r2SCAN+rVV10 run on BaCd2ZnSe4 (No. 121) finished: enthalpy of formation = -1.10 eV/atom
r2SCAN+rVV10 run on SrCaN (No. 160) finished: magnetization M = 0.00 μ_B/atom
r²SCAN run on Cs2NiO3 (C2/c) finished: crystallographic density Dx = 4.17 g/cm³, cohesive energy = 3.59 eV/atom
r2SCANh run on Dion–Jacobson layered perovskite CsLaTa2O7 finished: calculated min. direct gap = 3.87 eV, crystallographic density Dx = 7.19 g/cm³, energy relative to competing phases = -1 meV/atom
PBE run on BaIr2As2 (No. 139) finished: magnetization M = 0.00 μ_B/atom
r²SCAN run on SrCaMo2O6 (No. 26) finished: enthalpy of formation = -2.61 eV/atom
r2SCAN+rVV10 run on EuGaHF4 (No. 129) (remark: the magnetic order is undecided) finished: maximum atomic magnetic moment μ_max = 6.78 Bohr magnetons, Js = 0.80 T, energy gain of the FM state over the most stable alternative spin configuration = 0.0 meV per magnetic atom
r²SCAN run on EuHF (No. 62) finished: maximum atomic magnetic moment μ_max = 6.70 Bohr magnetons, Js = 1.84 T, energy gain of the FM state over the most stable alternative spin configuration = 6 meV per magnetic atom